DFT results

Within rev-vdW-DF2//r2SCAN+rVV10, SiH2(NEt2)2 adsorbed on amorphous HfO2 with 6.7 OH per nm² (non-dissociative adsorption, θ = 0.42 nm⁻²) (remark: not checked against measurements; one small patch, and a learned potential made the glass) is found to have a binding energy to the surface (negative if bound) of -1.11 eV.
Within rev-vdW-DF2, AlCl3 adsorbed at the bare (001) face of β-Mo2N (non-dissociative adsorption, θ = 0.69 nm⁻²) (remark: the same calculation in r2SCAN+rVV10 missed its lab check; counts from the monomer, though the vapour can be largely dimers; the surface is metastable, as it has a lower form) is found to have a binding energy to the surface (negative if bound) of -2.97 eV.
RuCpEt(CO)2 adsorbed on bare Mo(110) (non-dissociative adsorption, θ = 0.89 nm⁻²) was studied in r2SCAN+rVV10 (remark: this method missed its lab check), where its binding energy to the surface (negative if bound) equals -4.31 eV.
HCHO on OH/H-terminated Si(100)-(2×1), one of each per dimer, with the OH groups all on one side of the dimer row (non-dissociative adsorption, θ = 0.85 nm⁻²) was studied in HSE06-D3//r2SCAN+rVV10 (remark: not checked against measurements; at best metastable, as a reacted form is lower in r2SCAN+rVV10), where its binding energy to the surface (negative if bound) equals -0.50 eV.
AlMe3 adsorbed on bare Ge(111), with adatoms and rest atoms (2×2) (coverage 0.60 per nm², intact) was studied in rev-vdW-DF2//r2SCAN+rVV10 (remark: the same calculation in r2SCAN+rVV10 missed its lab check; counts from the monomer, though the vapour can be largely dimers; at best metastable, as a reacted form is lower in r2SCAN+rVV10), where its binding energy to the surface (negative if bound) equals -0.80 eV.
Within r2SCAN+rVV10//rev-vdW-DF2, Al(CH3)2F adsorbed on W(110) (remark: the same calculation in rev-vdW-DF2 missed its lab check; a bond is so stretched that an adsorbate may be little more than its pieces; some starts fell apart, so it may be short-lived) is found to have a ΔE_ads (negative for stable adsorption) of -2.39 eV and an E_f (vs. Al(s), CH4(g), HF(g), H2(g)) of -2.38 eV.
Within r2SCAN+rVV10, CH3 adsorbed on bare anatase TiO2(101) (coverage 0.86 per nm², intact) (remark: not checked against measurements; a self-trapped state could be lower; the gap nearly closes, so it's sensitive to the cell and method) is found to have a binding energy to the surface (negative if bound) of -1.27 eV.
Within r2SCAN+rVV10//rev-vdW-DF2, AlH2(N(CH3)2) adsorbed on Al/Co-terminated CoAl(110) (remark: the same calculation in rev-vdW-DF2 missed its lab check; the slab's lower magnetic state isn't used) is found to have a ΔE_ads (negative for stable adsorption) of -4.09 eV and an E_f (vs. Al(s), CH4(g), NH3(g), H2(g)) of -1.35 eV.
hydrogen adatom on amorphous SiO2 with a surface OH density of 4.1 per nm² (θ = 0.69 nm⁻²) was studied in ωB97M-V//r2SCAN+rVV10 (remark: the same calculation in r2SCAN+rVV10 missed its lab check; one small patch, and a learned potential made the glass; the surface is metastable, as it has a lower form), where its binding energy to the surface (negative if bound) equals 0.01 eV and its adsorption energy per half H2 molecule consumed, free H2 as reference equals 2.37 eV.
SiMeCl3 adsorbed on bare Co(0001) (coverage 1.19 per nm², intact) was studied in r2SCAN+rVV10 (remark: this method missed its lab check; at best metastable, as a reacted form is lower in r2SCAN+rVV10), where its binding energy to the surface (negative if bound) equals -0.58 eV.
Within RPBE//rev-vdW-DF2, AlH3(N(CH3)3) adsorbed on Ir(111) precovered with 11.6 Al per nm² (in-plane cell area 1.03 nm²) (remark: the same calculation in rev-vdW-DF2 missed its lab check on clean surfaces; the surface itself rearranges; an adsorbed state may be short-lived; the search may have missed a lower arrangement of the layer) is found to have a ΔE_ads (negative for stable adsorption) of -0.56 eV.
Within r2SCAN+rVV10, butanal adsorbed on amorphous Al2O3 with 7.2 OH per nm² (coverage 0.90 per nm², intact) (remark: not checked against measurements; one small patch, and a learned potential made the glass; the surface is metastable, as it has a lower form) is found to have a binding energy to the surface (negative if bound) of -1.21 eV.
CH2NH on the (10-11) surface of ruthenium was studied in RPBE//rev-vdW-DF2 (remark: the same calculation in rev-vdW-DF2 missed its lab check), where its ΔE_ads (negative for stable adsorption) equals -1.46 eV and its formation energy E_f with respect to gaseous CH4, NH3 and H2 equals 1.00 eV.
Within rev-vdW-DF2, CH3NCH2 adsorbed at the Ru/Si-terminated (110) face of CsCl-type RuSi (remark: this method missed its lab check) is found to have a ΔE_ads (negative for stable adsorption) of -1.27 eV and a formation energy E_f with respect to gaseous CH4, NH3 and H2 of 1.84 eV.
Within optB88-vdW//rev-vdW-DF2, CH3OH adsorbate on the aluminum-terminated (001) face of θ-CuAl2 (remark: the same calculation in rev-vdW-DF2 missed its lab check) is found to have a ΔE_ads (negative for stable adsorption) of -0.83 eV and a formation energy E_f with respect to gaseous CH4, H2O and H2 of 0.32 eV.
Zn(C2H5)F on the (111) surface of rhodium was studied in rev-vdW-DF2 (remark: this method missed its lab check; some starts fell apart, so it may be short-lived), where its ΔE_ads (negative for stable adsorption) equals -1.29 eV and its E_f (vs. Zn(s), CH4(g), HF(g), H2(g)) equals 0.47 eV.